Simulation summary

Within r²SCAN+SOC, ordered In₀.₅Ga₀.₅P₀.₂₅Sb₀.₇₅(11-20) (R-3m, rhombohedral) (7.9 Å film) (remark: doubtful: it includes the strain energy of another functional's geometry) is found to have a surface energy of 0.36 J/m².